Computed values

At the rev-vdW-DF2 level, Br replacing S (Br_S) (next to 3 Sn) in PtSn₂S₄Se₂ [P3̄m1] (substitution level 1/16) shows an energy of substitution of -0.10 eV.
According to PET-OMat-S (machine-learned potential), Pb replacing Sr (Pb_Sr) in tetragonal perovskite HfSrO₃ (substitution level 1/8) has an energy of substitution of 4.06 eV.
According to DFT (LDA), Ta replacing Hf (Ta_Hf) in ordered Hf₀.₂₅Ti₀.₇₅ [P4/mmm] (substitution level 1/8) (remark: doubtful: it includes the strain energy of another functional's geometry) has an energy of substitution of 0.09 eV.
At the DFT (LDA) level, Ga replacing Sn (Ga_Sn) in ordered Sn₀.₅Ge₀.₅ [R3̄m] (substitution level 1/14) (remark: doubtful: it includes the strain energy of another functional's geometry) shows an energy of substitution of -0.24 eV.
At the DFT-PBE level, Hf replacing Zr (Hf_Zr) in C16 NiZr₂ (substitution level 1/16) shows an energy of substitution of 0.01 eV.
At the PBE+D3(BJ) level, Bi replacing Mo (Bi_Mo) in MoNbS₄ [P6̄m2] (substitution level 1/4) shows an energy of substitution of 5.17 eV.
According to DFT-PBE, a substitutional Ga dopant (Ga_Si) in Si-I (substitution level 1/54) (remark: doubtful) has an energy of substitution of 0.76 eV.
According to PET-OMat-S (machine-learned potential), Hf substituting for Sc in rock-salt ScN [Fm-3m] (1 in 16) has an energy of substitution of -0.63 eV.
At the DFT-PBEsol level, P replacing Sn (P_Sn) (next to 4 Sn) in ordered Si₀.₅Sn₀.₅ [P3m1] (substitution level 1/12) shows an energy of substitution of -0.13 eV.
At the AM05 level, S replacing N (S_N) (next to 3 Hf, 1 Ti and 2 Zr) in ordered Hf₀.₅Zr₀.₂₅Ti₀.₂₅N [P1̄] (substitution level 1/16) (remark: doubtful: it includes the strain energy of another functional's geometry) shows an energy of substitution of 2.97 eV.
According to DFT (LDA), Sb replacing Te (Sb_Te) in CdI2-type ZrTe₂ (substitution level 1/18) (remark: doubtful: it includes the strain energy of another functional's geometry) has an energy of substitution of 1.10 eV.
At the DFT-PBEsol level, Sr replacing La (Sr_La) in hexagonal La₂O₃ (substitution level 1/12) shows an energy of substitution of 3.74 eV.
According to DFT-PBEsol, In replacing Sn (In_Sn) in SnPb₃S₄ [P4/mmm] (substitution level 1/4) has an energy of substitution of 0.27 eV.
At the PET-OMat-S (machine-learned potential) level, As replacing Sb (As_Sb) in NbGeSb [P4/nmm] (substitution level 1/8) shows an energy of substitution of -0.20 eV.
At the DFT (r2SCAN) level, Pb replacing Mo (Pb_Mo) (site 1 of 2) in ordered Ta₀.₅Nb₀.₅MoP₂ [Amm2] (substitution level 1/6) shows an energy of substitution of 5.11 eV.
At the WC level, Ru substituting for Nb in MnNbO4 [Cmmm] (1 in 6) (remark: doubtful: it includes the strain energy of another functional's geometry) shows an energy of substitution of 4.77 eV.
According to MACE-MPA-0 (machine-learned potential), Al replacing Si (Al_Si) in 3C-SiC (substitution level 1/27) has an energy of substitution of 0.54 eV.
According to DFT-PBE, H replacing O (H_O) (site 3 of 6) in Zn₃CdMg₂O₆ [P3m1] (substitution level 1/18) has an energy of substitution of 4.73 eV.
At the DFT-PBE level, Mg replacing Ca (Mg_Ca) in NbCa₃O₄ [Pm3̄m] (substitution level 1/12) (remark: doubtful: it includes the strain energy of another functional's geometry) shows an energy of substitution of 1.13 eV.
At the SevenNet-l3i5 (machine-learned potential) level, P replacing Se (P_Se) in a sheet of TaSe₂ (substitution level 1/24) shows an energy of substitution of 0.76 eV.
At the AM05 level, Sb replacing Si (Sb_Si) in ordered Ge₀.₇₅Si₀.₂₅O₂ [Cmmm] (substitution level 1/4) (remark: doubtful: it includes the strain energy of another functional's geometry) shows an energy of substitution of 5.56 eV.
According to PET-OMat-S (machine-learned potential), P replacing S (P_S) in a sheet of ordered Ta₂Se₀.₅S₀.₅ (substitution level 1/4) has an energy of substitution of 0.34 eV.
According to PET-MAD-S 1.6 (machine-learned potential), Sn replacing Si (Sn_Si) in ZnSiSb₂ [R3m] (substitution level 1/13) has an energy of substitution of -0.49 eV.
According to PET-OMAD-S (machine-learned potential), Se replacing P (Se_P) in InP [Imm2] (biaxial ε∥ = -1.2% on (110), doping level 1/16) has an energy of substitution of -0.54 eV.